Computed values

crystal  symmetry  system  method  remark  result
4H-silicon carbide  P6₃mc  native C interstitial (Cᵢ), 4H polytype, charge -1, spin 1/2, about Cs symmetry, nucleus: C with 4 Si at 1.82 to 1.92 Å, 3.7 Å from the atom with the most spin, mean of 2 alike  r2SCAN on HSE06 geometries  -  integrated spin magnetization in the atom's Voronoi volume 0.018 electrons
isolated HfO₂(101) slab of 8 cation layers cleaved from the bulk polar orthorhombic Pmn21 phase  -  Miller indices based on a 3.4 × 5.1 × 3.8 Å unit cell, unpassivated, surfaces named according to the polarization before relaxation  one-shot HSE06 on r2SCAN+rVV10 orbitals and geometries  not checked against measurements; the film left that phase as it relaxed, and what it became depends on the search; the k-mesh can miss a band edge  ionization energy I at the face with positive polarization charge 8.32 eV; E_vac − E_VBM at the negative polar surface 8.22 eV; EA of the positively polarized surface 2.83 eV; depth of the conduction band minimum below the vacuum level of the negative polar face 2.74 eV; calculated band gap E_g (counting any surface states) 5.48 eV
wurtzite AlN with Be on 12.5% of the cation sites and compensating vacancies on 4.17% of the N sites  -  stress-free, one quasi-random Al42Be6N46 cell  LDA  the same calculation in HSE06 missed its lab check  calculated band gap E_g (counting any defect levels) 2.09 eV
brookite TiO₂:Ba (1 Ba_Ti + 1 V_O per 8 f.u.)  -  stress-free, lowest-energy arrangement identified  PBEsol  the same calculation in r2SCAN+rVV10 missed its lab check; the rutile cell is partly reconstructed; the brookite cell is probably only metastable; the brookite cell is partly reconstructed; these methods wrongly put other TiO2 phases below rutile; the brookite cell's phonons weren't tested  ΔE_tot w.r.t. the rutile-type phase -27.9 meV per formula unit
amorphous Al₂O₃ with 7.2 OH/nm²  -  Mo(CO)6 adsorbed on a full inhibitor layer of pivalic acid (bound by tBuCOOH + OH* → C5H9O2* + H2O; 3.6 per nm²), less one molecule per cell,, simulation cell cross-section 1.11 nm²  rev-vdW-DF2//r2SCAN+rVV10  not checked against measurements; one patch of a glass that a learned potential made; the slab has a lower form  ΔE_ads for the molecularly adsorbed state (negative = stable) -0.44 eV
benzene adsorbed on amorphous Si2N2O with 1.7 NH2, 3.4 OH and 3.4 NH per nm²  -  molecular adsorption, coverage 0.85 nm⁻²  r2SCAN+rVV10  one small patch, and a learned potential made the glass; the surface is metastable, as it has a lower form  deformation energy of the substrate 0.01 eV; adsorbate distortion energy 0.00 eV; adsorbate-surface interaction energy E_int at the adsorbed geometry -0.50 eV; nonlocal vdW term of the adsorption energy -0.27 eV
wurtzite AlN alloyed with Ca and Ti at 12.5% and 12.5% of the cation sites, respectively  -  fully relaxed, one Al₃₆Ca₆Ti₆N₄₈ SQS, lowest unconstrained polarization switching pathway found for 48 f.u.  PBEsol  not checked against measurements  ferroelectric switching energy barrier 56.3 meV per formula unit
CH₃NC(CH₃)NCH* + O* -> CH₃NC(CH₃)NC* + OH* on Ru (101̄5)  -  -  harmonic transition-state theory on RPBE//rev-vdW-DF2  -  200 °C forward rate constant per site at unit coverages, log10(k/s⁻¹) 2.4; 300 °C forward rate constant per site at unit coverages, log10(k/s⁻¹) 4.4; 400 °C forward rate constant per site at unit coverages, log10(k/s⁻¹) 5.8; common logarithm of the rate constant of the back reaction in s⁻¹ per site, at 300 °C and unit coverages 0.9